Calculated properties

compound & symmetry & functional & remark & heat of formation [eV per atom] \\
\hline
LiAl2TaO6 & R-3 & r2SCAN & - & -3.05 \\
PdRuF6 & P-3 & SevenNet-0 (machine-learned potential) & - & -1.40 \\
YSc4GaN6 & P3m1, #156 & HSE06 & - & -1.67 \\
Cs2Rb2KCuP2 & R-3m, #166 & r2SCAN & - & -0.33 \\
CaSb4 & P2_1/c, #14 & HSE06 & - & -0.36 \\
TiRhCoCd & F-43m, #216 & RPA@PBEsol & doubtful: it includes the strain energy of another functional's geometry & -0.30 \\
SrCdCu2As2 & P-3m1, #164 & r2SCAN & - & -0.50 \\
PtAgF4 & C2/m, #12 & vdW-DF-C09 & - & -1.17 \\
TaPb2 & Fddd, #70 & PET-OMAD-S (machine-learned potential) & - & 0.27 \\
ordered MnTe0.375Se0.625 & Cm, #8 & rVV10 & not the ground state & -0.10 \\
Mg5HgS4Se2 & P3m1 & SevenNet-0 (machine-learned potential) & - & -1.14 \\
In2O6BrCl & R3m, #160 & BLYP & - & -0.12 \\